Computed values

NbHf₂TiO₈ (#65), neutral Li at an interstitial site (Liᵢ), 24-atom cell by r2SCAN+D3(BJ) -> total spin magnetic moment of the cell 3 μB, maximum local spin moment 0.558 μB
InGa2P2Sb (Imm2), (010) surface, 4.1 Å film by r2SCAN+rVV10 -> γ_surf 0.64 J/m2